We ran r²SCAN shifted to the HSE06 gap on HgSc2S4 (space group Fd-3m) and found that its direct absorption at 589 nm is 3.1 per μm and its efficiency of an ideal solar cell 0.5 μm thick by direct absorption is 30.7 %.